First-principles data

compound	symmetry	case	theory	remark	result
indium(II) telluride	Fm-3m	under uniaxial strain of -1% in the [110] direction	HSE03	-	density of states within about 0.2 eV of the Fermi level 0.454 states/eV per atom; mean Fermi velocity 10.09 10⁵ m/s
MnFe4Al3	P4/mmm	+2% uniaxial strain along [001]	HISS	doubtful: it relaxed to a cell whose proportions differ from the given one's by over 8%	net magnetic moment 1.9 μB/atom
TaSi7C3Ge5	R3m	-	GGA-PBEsol	-	density of states within about 0.4 eV of the Fermi level 0.245 states/eV per atom
TiNbSi4	C2/m	+3% biaxial strain in the (001) plane	MGGAC	-	density of states within about 0.4 eV of the Fermi level 0.406 states/eV per atom
barium titanium phosphide BaTiP2	R-3m	with the lattice vectors of BaHfP2	r²SCAN+SOC	-	density of states within about 0.2 eV of the Fermi level 0.210 states/eV per atom; mean Fermi velocity 4.411 10⁵ m/s
In7Pb5 intermetallic	Pmm2	-	GGA-PBEsol	-	lowest optical phonon at the zone centre (negative if imaginary) 16.91 cm⁻¹
CsZnInCl6	P312	-	evGW0@r²SCAN	-	calculated smallest direct gap 6.946 eV
Ni8AuPdSn2 intermetallic	P3m1	-	HSE	-	volume 13 Å³/atom